Computed values

formula; symmetry; system; theory; remark; substitution energy [eV]
In5P2AsSb2; Cm; O substituting for P, 1 in 6; DFT-PBEsol; -; -0.9
ilmenite cadmium metastannate; No. 148; Sc_Sn center, 1 in 8; BEEF-vdW; doubtful: it includes the strain energy of another functional's geometry; -2.7
Ag7Al; No. 225; Tl_Al center, 1 in 4; AM05; doubtful: it includes the strain energy of another functional's geometry; 0.7
Sc7Cl12; R-3; Zr substituting for Sc (6-fold site), 1 in 14; DFT-PBEsol; -; 1.2
Mg2Ga; No. 159; Ge_Ga center (9-fold site), 1 in 18; DFT-PBEsol; doubtful: the cells may differ in a second way, such as a distortion that only some of them made, so their differences needn't come from the stated change; -0.1
BaIrIn2; R3m; Sn substituting for In (site 2 of 2), 1 in 16; DFT-HSE06; -; -0.4
IrIn6; No. 123; Ag_Ir center, 1 in 4; DFT-HSE06; doubtful; 0.9
CuAu-type copper indium sulfide; -; As_In center, 1 in 8; r²SCAN+rVV10; -; 2.5
V3Ga2N; No. 213; C_N center, 1 in 4; PET-MAD-S 1.6 (machine-learned potential); -; 1.4
MgPt4Zn3; No. 139; Cd_Zn center (next to 4 Mg and 8 Pt), 1 in 15; MACE-MPA-0 (machine-learned potential); -; 0.6
CaScS2; No. 166; Mg_Ca center, 1 in 7; DFT-r2SCAN; -; 1.9
ZrS2I2; -; Se_I center in a sheet, 1 in 12; PET-OMat-S (machine-learned potential); -; 1.1